Simulation summary

Within WC, LiAlFe4Se8 (F-43m) (on the lattice of LiAlCo4Se8) is found to have a calculated energy band gap of 0.00 eV.